Computed values

Within LAK on r²SCAN geometries, an H atom (of a hydroxyl; nearest O at 0.970 and 2.21 Å; its O has In at 2.31 Å (which has 6 O), In at 2.32 Å (6 O), In at 2.49 Å (6 O)) at interstitial H (charge -1; as a hydroxyl; nearest metals In at 2.6 Å, In at 2.7 Å, In at 2.7 Å, In at 2.8 Å and In at 2.9 Å) in non-crystalline In2O3 (remark: such values missed their lab check, which had only other elements; a learned potential made the glass; it may ionize in a larger cell; metals trap two of the electrons, and in HSE06 such forms are almost never as stable as charge +1) is found to have a quadrupole coupling C_Q of ²H of 0.289 MHz and a field-gradient asymmetry η of 0.03.
Within r2SCAN, an H atom (neighbours Zn at 1.69 Å (which has 3 O), Ga at 1.71 Å (4 O); nearest O at 2.50 and 2.65 Å) at an O vacancy holding two H (charge +2; as one H on metal and a hydroxyl; the missing O was bonded to 1 In, 1 Ga and 2 Zn; nearest metals Ga at 1.8 Å, Zn at 2.1 Å, In at 2.3 Å, Zn at 2.5 Å and Zn at 3.3 Å) in amorphous InGaZnO4 quenched at 270 K/ps (remark: such values missed their lab check, which had only other elements; a learned potential made the glass) is found to have a quadrupole coupling C_Q of ²H of 0.082 MHz and a field-gradient asymmetry η of 0.10.
Within HSE06 on r²SCAN geometries, an H atom (neighbours Zn at 1.74 Å (which has 3 O), In at 1.90 Å (5 O); nearest O at 2.46 and 2.48 Å) at an O vacancy holding one H (charge -1; as H on metal; the missing O was bonded to 3 In and 1 Zn; nearest metals Zn at 1.8 Å, In at 1.8 Å, In at 2.2 Å, Zn at 2.9 Å and In at 3.2 Å) in amorphous In-Zn-O with In:Zn = 2:1 (remark: such values missed their lab check, which had only other elements; a learned potential made the glass; it may ionize in a larger cell; metals trap two of the electrons, and in HSE06 such forms are almost never as stable as charge +1) is found to have a quadrupole coupling C_Q of ²H of 0.055 MHz and a field-gradient asymmetry η of 0.38.
An H atom (neighbours Zn at 1.71 Å (which has 3 O), Zn at 1.73 Å (3 O); nearest O at 2.71 and 2.90 Å) at an O vacancy holding two H (charge +2; as one H on metal and a hydroxyl; the missing O was bonded to 1 In, 1 Ga and 2 Zn; nearest metals Zn at 1.8 Å, Zn at 2.0 Å, Ga at 2.2 Å, In at 2.9 Å and Zn at 3.3 Å) in non-crystalline In–Ga–Zn oxide with [In]:[Ga]:[Zn] = 2:1:2 was studied in HSE06 on r²SCAN geometries (remark: such values missed their lab check, which had only other elements; a learned potential made the glass), where its quadrupole coupling C_Q of ²H equals -0.041 MHz and its field-gradient asymmetry η equals 0.88.